DFT results

We ran r2SCAN on MoNb₂O₆ [P3] and found that its ρ is 6.145 g/cc, its mean nearest-neighbor separation is 1.993 Å, its cell length a is 5.028 Å and its lattice constant c is 9.324 Å.